an O vacancy near the interface of monoclinic HfO2 with its (001) face on amorphous SiO2 (2.2 Å into the amorphous SiO2 from interface 1, total charge 0, reaction: among the atoms of Si-Si + NH3, a step that breaks Si-Si and N-H and forms Hf-O, Hf-N, Hf-O, Si-O and Si-H) was studied in HSE06 (remark: one path at one site in one model; a more direct path may be much lower; not checked against measurements), where its E_a (forward) equals 0.90 eV and its E_a,rev equals 3.16 eV.

Within r2SCAN, a •C≡Si_3 centre near the polar-face 4H-SiC/SiO2 interface (0.8 Å into the 4H-SiC from interface 2, the C face, (000-1), of 4H-SiC against SiO2, total charge 0, reaction: C-H + HF → C-F + H2) (remark: one path at one site in one model; an end point may not be fully relaxed; not checked against measurements) is found to have an E_a (forward) of 5.02 eV, an E_a,rev of 2.87 eV and an energy of reaction (final minus initial state) of 2.15 eV.

Within r2SCAN, a Si dangling bond (backed by three Si, a model of the Pb1 centre) near the interface of SiO2/Si(001) (model 2) (1.1 Å into the Si from interface 2, total charge 0, reaction: Si• + HF → Si-F + H) (remark: one path at one site in one model; the released atom ends up bonded, not free; an end point may not be fully relaxed; not checked against measurements) is found to have an E_a (forward) of 1.28 eV.

a Ga dangling bond (backed by three N) near the interface of SiO2 on the polar faces of GaN (0.7 Å into the GaN from interface 1, the Ga face, (0001), of GaN against SiO2, total charge 0, reaction: among the atoms of Ga• + H2S, a step that breaks Ga-O, Ga-O and S-H and forms Ga-H and Ga-S) was studied in LC-ωPBE (remark: one path at one site in one model; a more direct path may be much lower; the top is that of the reactants' approach, before the bond breaks; more than one step, with one saddle converged; not checked against measurements), where its E_a (forward) equals 0.61 eV and its E_a,rev equals 1.96 eV.

a near-interfacial As-centered dangling bond in Al2O3-on-In0.5Ga0.5As(110) (back-bond atoms: 2 Ga, 1 In) (1.1 Å into the In0.5Ga0.5As from interface 2, the lower (110) face of In0.5Ga0.5As against Al2O3, total charge 0, reaction: As-H → bare As + H in a nearby bond) was studied in RPBE (remark: one path at one site in one model; not checked against measurements), where its E_a (forward) equals 0.76 eV.